Computed values

Within DFT (PBEsol), OsSbSe(100) surface (#14) (t_film = 11.7 Å) is found to have a surface energy γ of 1.36 J m⁻².

The (11-20) surface of CdZnSSe (P3m1) (6.2 Å film) was studied in MACE-MPA-0 (machine-learned potential), where its surface energy γ equals 0.31 J m⁻².